First-principles data

## trigonal ordered Cd0.75Zn0.25Se0.5Te0.5 (P3m1), uniaxially strained by -3% along [0001]
Stillinger-Weber (force field) results
strain energy: 5.040 meV/atom
axial stress under uniaxial loading (tensile positive): -1.835 GPa

## tetragonal Cd1 Cr1 F4 (I4/mcm)
LDA+U results
magnetic moment per atom: 0.67 Bohr magnetons per atom